Within N12, Cd_Au in ZnAuY2 in P4/mmm, No. 123 (on 1 of 8 sublattice sites) is found to have a DOS near EF (about ±0.4 eV) of 0.772 states/eV per atom.

In_Si in Ga3Pt4Y2Si in P-4m2, No. 115 (on 1 of 4 sublattice sites) was studied in DFT-r2SCAN, where its DOS near EF (about ±0.4 eV) equals 0.434 states/eV per atom.

Within SG4, a neutral Ba vacancy in Ba6Pt2Au in P-31m (27-atom cell) (remark: doubtful) is found to have a DOS near EF (about ±0.4 eV) of 0.642 states/eV per atom.

Zn substituting for Ta in TaS2 in R-3m (25% Zn) was studied in HSE06+D3(BJ), where its DOS near EF (about ±0.4 eV) equals 0.387 states/eV per atom.

Within DFT-HSE06, Hf substituting for Ti in Ti2Pt3Ni3 in Pmmm (1 in 8) is found to have a DOS near EF (about ±0.4 eV) of 0.276 states/eV per atom.

Within DFT-r2SCAN, neutral Vac_Y (site 2 of 2) in Y3CaSi8 in P-4m2, No. 115 (supercell of 48 atoms) is found to have a DOS near EF (about ±0.4 eV) of 0.334 states/eV per atom.

Within DFT-r2SCAN, Ge_Si in Fe2UCSi in Cmcm, No. 63 (16.7% Ge substitution) (remark: doubtful) is found to have a DOS near EF (about ±0.4 eV) of 0.834 states/eV per atom, a spin polarisation in the vicinity of the Fermi level of 24.21 %, a total spin magnetic moment of the cell of 3.86 Bohr magnetons and a maximum local spin moment of 1.670 Bohr magnetons.

Within HISS, O_N (site 2 of 3) in TiHf5C3N3 in P3m1, No. 156 (on 1 of 9 sublattice sites) is found to have a DOS near EF (about ±0.4 eV) of 0.195 states/eV per atom.

A neutral Y vacancy (13-fold site) in Y6RhIn2 in P-62m (27-atom cell) was studied in DFT-PBEsol, where its DOS near EF (about ±0.4 eV) equals 1.258 states/eV per atom.

Neutral Vac_Nb (site 2 of 3) in Nb3Ta2C2N3 in P3m1, No. 156 (supercell of 40 atoms) was studied in DFT-PBEsol, where its DOS near EF (about ±0.4 eV) equals 0.398 states/eV per atom.

Neutral Vac_Ni (site 2 of 3) in Ni3La4Sb8 in P-4m2, No. 115 (supercell of 30 atoms) was studied in r²SCAN+rVV10 (remark: doubtful), where its DOS near EF (about ±0.4 eV) equals 0.562 states/eV per atom.

W_Ta in Al3CoTa2 in R-3m, No. 166 (on 1 of 8 sublattice sites) was studied in DFT-r2SCAN, where its DOS near EF (about ±0.4 eV) equals 0.667 states/eV per atom.

MAX-phase niobium gallium carbide was studied in OFR2, where its DOS near EF (about ±0.4 eV) equals 0.411 states/eV per atom.

Neutral Vac_S in TaZrHfS6 in P312, No. 149 (supercell of 27 atoms) was studied in rVV10, where its DOS near EF (about ±0.4 eV) equals 0.449 states/eV per atom.

Within DFT-r2SCAN, Ag_Pt (next to 2 In and 10 Pt) in InPt5 in P-62m, No. 189 (on 1 of 30 sublattice sites) is found to have a DOS near EF (about ±0.4 eV) of 0.905 states/eV per atom.

Au_Ag (site 1 of 2) in Ag3Pt in I4/mmm, No. 139 (on 1 of 24 sublattice sites) was studied in DFT (LDA), where its DOS near EF (about ±0.4 eV) equals 0.306 states/eV per atom.

Within optPBE-vdW, B_C (site 4 of 6) in AlTa2Zr2C3 in P3m1, No. 156 (on 1 of 24 sublattice sites) is found to have a DOS near EF (about ±0.4 eV) of 0.324 states/eV per atom.

Within WC, Cd_Al in Al2PtHf6 in P-62m, No. 189 (on 1 of 6 sublattice sites) is found to have a DOS near EF (about ±0.4 eV) of 0.938 states/eV per atom.

Within DFT-r2SCAN, AlNi2 in Pnma, No. 62 is found to have a DOS near EF (about ±0.4 eV) of 0.598 states/eV per atom.

Within DFT-PBEsol, Ag5Au4Pd in P4/mmm, No. 123 is found to have a DOS near EF (about ±0.4 eV) of 0.327 states/eV per atom.

Rh substituting for Co in LaCoC2 in Amm2 (1 in 8) was studied in DFT (LDA), where its DOS near EF (about ±0.4 eV) equals 0.442 states/eV per atom.

Mn substituting for Co (site 2 of 2) in NbWIr3Co3 in Amm2 (1 in 12) was studied in r²SCAN+rVV10, where its DOS near EF (about ±0.4 eV) equals 0.535 states/eV per atom, its spin polarisation in the vicinity of the Fermi level equals -19.59 %, its total spin magnetic moment of the cell equals 13.5 Bohr magnetons and its maximum local spin moment equals 3.296 Bohr magnetons.

Neutral Vac_P (site 3 of 5) in Mo8P5 in Pm, No. 6 (supercell of 26 atoms) was studied in DFT (LDA), where its DOS near EF (about ±0.4 eV) equals 0.663 states/eV per atom.

Within DFT-r2SCAN, Au4YCa3 in Im-3m, No. 229 is found to have a DOS near EF (about ±0.4 eV) of 0.610 states/eV per atom.